Calculated properties

| crystal | method | remark | σ[ε(+1/-1)] over samples, each charge at its lowest-energy site [eV] |
|---|---|---|---|
| hydrogen interstitial (H_i) in low-density amorphous InGaZnO₄, density 5.24 g/cc | r2SCAN meta-GGA | a learned potential made the glass; not checked against measurements; the RPA puts such levels lower in energy; some of its traps are shallow in r2SCAN, and may ionise in a larger cell | 0.15 |